Simulation summary

Formula & Case & Theory & Remark & Relaxation energy (charge -1, from the geometry of charge -2) [eV] & Huang Rhys factor (charge -1, from the geometry of charge -2) & Effective phonon energy (charge -1, along the -1/-2 configuration coordinate) [meV] & Relaxation energy (charge -2, from the geometry of charge -1) [eV] & Huang Rhys factor (charge -2, from the geometry of charge -1) & Effective phonon energy (charge -2, along the -1/-2 configuration coordinate) [meV] \\
\hline
baddeleyite-type HfO2 & interstitial hydrogen atom adjacent to an interstitial fluorine atom, spin-polarized, total moment 1 μB at charge state -1 and 0 μB at charge state -2, not the lowest-energy structure but a metastable one at charge state -1 & HSE06 & one charge is never the lowest (negative U); the pair isn't bound at some charges; such values missed their lab check & 1.62 & 46 & 31 & 2.12 & 51 & 39 \\